DFT results

Within hybrid DFT (HSE06), the (110) surface of Ta8Nb (space group I4/mmm) (7.0 Å film) is found to have a theoretical energy band gap of 0.00 eV.
Within r²SCAN+rVV10, the (10-11) facet of Nb7Ir6 (space group R-3m) (film 13.4 angstroms in thickness) is found to have a theoretical energy band gap of 0.00 eV.
The (010) facet of Ba2RuO2Se2 (space group C2/m) (film 6.0 angstroms in thickness) was studied in HSE12s, where its theoretical energy band gap equals 0.00 eV.
The (100) facet of Ca2ScCu9 (space group C2/m) (film 8.2 angstroms in thickness) was studied in hybrid DFT (HSE06), where its theoretical energy band gap equals 0.00 eV.